Computed values

| Formula | Case | Theory | Remark | Energy barrier measured from the isolated adsorbed reactants [eV] |
|---|---|---|---|---|
| surface step NH3* + F* → NH2* + HF* on the Si/Ti-terminated (131) surface of C54 TiSi2, indexed with a < b < c | - | RPBE//rev-vdW-DF2 | - | 1.88 |
| surface step RuF2* + H* → RuF* + HF* on the Al/Ru-terminated (110) face of RuAl | - | r2SCAN+rVV10//rev-vdW-DF2 | the same calculation in rev-vdW-DF2 missed its lab check; the saddle is only one stage's, and another may be higher; DFT didn't follow the whole path; the slab's lower magnetic state isn't used | 1.82 |
| Si3H8* + F* → SiH3SiH2SiH2* + HF* at the Si-terminated (10-12) facet of NbSi2 with 16.3 F per nm² already preadsorbed | supercell area of 1.53 nm² | rev-vdW-DF2 | this method missed its lab check on clean surfaces' barriers; the surface itself rearranges; the layer rearranges into a lower form than its reference; it may split as it lands; the layer rearranges into a higher form than its reference, and a lower one may exist; the layer has a lower arrangement that the search missed; may include a further rebuilding of the surface | 1.97 |
| elementary step Al(C2H5)3(ads) + CuCl(ads) → Al(C2H5)3Cl(ads) + Cu(ads) on η2-CuAl(001) (Al/Cu termination, axes b < c < a) | - | RPBE//rev-vdW-DF2 | only an estimate, as no saddle converged | 0.92 |
| surface step ZrCl4* + SiCl3* → ZrCl3* + SiCl4* at the Si-terminated (021) surface of ZrSi2 (axes c < a < b) | - | RPBE//rev-vdW-DF2 | close to its periodic image, so may depend on the cell's size; a lower path, on which other bonds change too, may exist; further bonds break past the saddle | 1.72 |
| the reaction Rh(EtCp)(cod)* + O* → Rh(EtCp)* + cyclo[CH(O)CH2CH2CHCHCH2CH2CH]* on Rh(211) precovered with 7.9 O per nm² | 1.78 nm² cell, cod: 1,5-cyclooctadiene | r2SCAN+rVV10//rev-vdW-DF2 | the same calculation in rev-vdW-DF2 missed its lab check on clean surfaces' barriers; the layer rearranges into a higher form than its reference, and a lower one may exist; the barrier may be too high, as the path starts above the reactants' lowest state; only an estimate, as no saddle converged; the slab's lower magnetic state isn't used | 2.51 |
| the reaction Mo(OH)Cl4* + H* → MoCl4* + H2O* on Mo/Si-terminated tetragonal MoSi2(110) | - | r2SCAN+rVV10//rev-vdW-DF2 | the same calculation in rev-vdW-DF2 missed its lab check; the saddle is only one stage's, and another may be higher; DFT didn't follow the whole path | 1.26 |
| reaction IrCp(CO)2* + O* → Ir(cyclo[CCHCHCHCH])(CO)2* + OH* on Ir(211) precovered with 7.7 O per nm² | supercell area of 1.82 nm² | rev-vdW-DF2 | this method missed its lab check on clean surfaces' barriers; an adsorbed state may be short-lived | 1.18 |
| reaction Mo(CH2CHCH2)Cp(CO)2* + O* → MoCp(CO)2* + CH2CH(CH2)O* on Mo(321) | - | rev-vdW-DF2 | this method missed its lab check; an adsorbate's ring lies on the surface, and has nearly left its metal; the path may rise further; the barrier may be far too high, as the path may not begin at the reactant's lowest pose; only an estimate, as no saddle converged | 1.79 |
| reaction Co(tmeda)Cl2* + SiH3* → Co(tmeda)Cl* + SiH3Cl* on Si-terminated CoSi2(111) | tmeda: tetramethylethylenediamine | rev-vdW-DF2 | this method missed its lab check; only an estimate, as no saddle converged | 0.38 |
| the reaction RuOF4* + H* → RuOF3* + HF* on Ru(0001) precovered with 11.8 H per nm² | 1.02 nm² cell | RPBE//rev-vdW-DF2 | the barrier may be too low, as DFT didn't follow the whole path; DFT didn't follow the whole path | 0.78 |
| formation of Al(CH3CH(CH2)CH3)2Cl* and Ti(CH3)Cl2* from Al(CH3CH(CH2)CH3)2* and Ti(CH3)Cl3* on the Al termination of Al3Ti(110) | - | r2SCAN+rVV10//rev-vdW-DF2 | the same calculation in rev-vdW-DF2 missed its lab check; may include the slab's own magnetism; only an estimate, as no saddle converged | 0.43 |
| reaction HfBr4* + SiH3* → HfBr3* + SiH3Br* on HfSi(210) with Si termination (axis convention b < c < a) | - | rev-vdW-DF2 | this method missed its lab check; close to its periodic image, so may depend on the cell's size; a lower minimum lies just before the saddle | 1.40 |
| CH3C(CH3)O* + O* → CH3C(CH2)O* + OH* step on the (110) surface of W | - | optB88-vdW//rev-vdW-DF2 | the same calculation in rev-vdW-DF2 missed its lab check | 1.40 |
| reaction Ni(tmeda)Cl2* + Al(C2H5)3* → Ni(tmeda)Cl* + Al(C2H5)3Cl* on Al-terminated NiAl(100) | tmeda: tetramethylethylenediamine | r2SCAN+rVV10//rev-vdW-DF2 | the same calculation in rev-vdW-DF2 missed its lab check; the barrier may be far too high, as the path may not begin at the reactant's lowest pose | 0.93 |
| surface step Si3H8* + F* → SiH3SiH2SiH2* + HF* on the Si/Ti-terminated (0001) face of Ti5Si3 | - | r2SCAN+rVV10//rev-vdW-DF2 | the same calculation in rev-vdW-DF2 missed its lab check; run without spin, with rev-vdW-DF2's change with spin added; the program warned about an electronic state; a much lower path may exist; only an estimate, as no saddle converged | 2.52 |